Simulation summary

MACE-MPA-0 (machine-learned potential) predicts that MgYAuGa in F-43m (-1% uniaxial strain along [110]) (remark: without LO-TO splitting) has a highest phonon wavenumber at q = 0 (without LO–TO splitting) of 197 cm-1.
r²SCAN predicts that CaCrF6 in R-3m (remark: without LO-TO splitting) has a highest phonon wavenumber at q = 0 (without LO–TO splitting) of 650 cm-1.
PET-MAD-S 1.6 (machine-learned potential) gives In3AlPSb3 in Amm2 (remark: without LO-TO splitting) a highest phonon wavenumber at q = 0 (without LO–TO splitting) of 318 cm-1.
r²SCAN predicts that RbK3S2 in P-4m2 (remark: without LO-TO splitting) has a highest phonon wavenumber at q = 0 (without LO–TO splitting) of 188 cm-1.
HSE06 predicts that CaAu4ZnIn in I-4m2 (remark: without LO-TO splitting) has a highest phonon wavenumber at q = 0 (without LO–TO splitting) of 207 cm-1.
PBEsol gives CsKLi2Se2 in P4mm (remark: without LO-TO splitting) a highest phonon wavenumber at q = 0 (without LO–TO splitting) of 362 cm-1.
MACE-MPA-0 (machine-learned potential) gives L12 Fe3Pt in Pm-3m (+2.4% biaxial strain in the (110) plane, other dimensions held) (remark: without LO-TO splitting) a highest phonon wavenumber at q = 0 (without LO–TO splitting) of 203 cm-1.
PET-OMAD-S (machine-learned potential) predicts that TaNbMo6 in Amm2 (remark: without LO-TO splitting) has a highest phonon wavenumber at q = 0 (without LO–TO splitting) of 257 cm-1.
PBEsol predicts that Fr2CuAgO4 in Amm2 (+2% uniaxial strain along [100]) (remark: without LO-TO splitting) has a highest phonon wavenumber at q = 0 (without LO–TO splitting) of 610 cm-1.
HSE06 gives CdCrF6 in R-3 (on the lattice of ZnCrF6) (remark: without LO-TO splitting) a highest phonon wavenumber at q = 0 (without LO–TO splitting) of 660 cm-1.
r²SCAN predicts that MnPb2 in I4/mcm (+1.5% shear strain between [110] and [001]) (remark: without LO-TO splitting) has a highest phonon wavenumber at q = 0 (without LO–TO splitting) of 159 cm-1.
r2SCAN+D3(BJ) gives KSnFI2 in P21/m (+3% biaxial strain in the (001) plane, other dimensions held) (remark: without LO-TO splitting) a highest phonon wavenumber at q = 0 (without LO–TO splitting) of 414 cm-1.
PBEsol predicts that Ba2Cu3S5 in Cmmm (+3% biaxial strain in the (001) plane, other dimensions held) (remark: without LO-TO splitting) has a highest phonon wavenumber at q = 0 (without LO–TO splitting) of 333 cm-1.
r²SCAN gives Cd3HgS4 in Cmmm (on the lattice of Mg3HgS4) (remark: without LO-TO splitting) a highest phonon wavenumber at q = 0 (without LO–TO splitting) of 311 cm-1.
PET-OMat-S (machine-learned potential) predicts that HfTi2AlB in P4/mmm (on the lattice of HfTi2InB) (remark: without LO-TO splitting) has a highest phonon wavenumber at q = 0 (without LO–TO splitting) of 665 cm-1.
PBEsol gives YAgOSe in R-3m (remark: without LO-TO splitting) a highest phonon wavenumber at q = 0 (without LO–TO splitting) of 475 cm-1.